First-principles data

According to r2SCAN meta-GGA, a Hf_Si-Hf_Si pair in β-silicon nitride (P6_3/m, no. 176) (charge 0, atom: Hf with 5 N at 1.98 to 2.87 Å, part of the defect) has a Bader charge of Hf (ground state) of 2.30 e.
At the r2SCAN meta-GGA level, substitutional Hf on the Ni site in amorphous Ni50Zr50 (averaged over sites) (remark: a learned potential made the glass) shows a Bader charge of Hf of 0.12 e, a Bader volume of Hf of 20.6 Å³, a magnetic moment of Hf of 0 μB and a distance from Hf to its nearest atom of 2.62 Å.
At the r2SCAN on r2SCAN+rVV10 geometries level, a surface Hf atom (bonded to 5 O, and to N of the adsorbate; 0.8 Å below the adsorbate-free surface's top heavy atom) beside intact adsorbed NH3 on bare (001) surface of monoclinic HfO2 (coverage 0.95 × 10¹⁴ cm⁻²) (remark: the surface is metastable, as it has a lower form) shows a Bader charge of Hf (ground state) of 2.60 e and a Bader charge of Hf (with the core hole, counting its charge) of 2.73 e.
According to r2SCAN meta-GGA, a H_i-Hf_Al pair in corundum (alumina) (charge -2, atom: Hf with 1 H at 1.83 Å, 6 O at 2.05 to 2.26 Å and 1 Al at 2.56 Å, part of the defect) (remark: the vacancy's electrons may be shared out unevenly) has a Bader charge of Hf (ground state) of 1.67 e.
At the r2SCAN on r2SCAN+rVV10 geometries level, a Hf atom (in C13H17HfO; bonded to O and 10 C, and to O of the surface) of reacted Hf(MeCp)2Me(OMe) (split into C13H17HfO (on O) and CH3 (on Cu)) on pristine Cu2O (111) facet (coverage 0.81 × 10¹⁴ cm⁻²) (remark: another termination may be more stable; the surface is metastable, as it has a lower form; includes a rearrangement of the slab; other products may be lower; less sure, as electrons probably drifted into a level that the hole pulls down) shows a Bader charge of Hf (with the core hole, counting its charge) of 2.24 e and an adsorbate's gain of Bader electrons with the core hole (which overstates the charge transfer) of 0.29.
According to r2SCAN on r2SCAN+rVV10 geometries, a Hf atom (bonded to 4 Br, and to 2 O of the surface) of intact adsorbed HfBr4 on ZrO2(-111) (monoclinic, hydroxylated, bridging OH at 4.5 nm⁻²) (coverage 0.75 × 10¹⁴ cm⁻²) (remark: a bond of the surface opens) has a Bader charge of Hf (ground state) of 2.40 e, a Bader charge of Hf (with the core hole, counting its charge) of 2.36 e and an adsorbate's gain of Bader electrons with the core hole (which overstates the charge transfer) of 0.34.